DFT (PBEsol) predicts that monoclinic La6Te4SO in C2/m has a polycrystalline P-wave velocity of 4.080 km/s, a S-wave velocity of the polycrystalline material of 2.180 km/s and a θD^el of 238.6 K.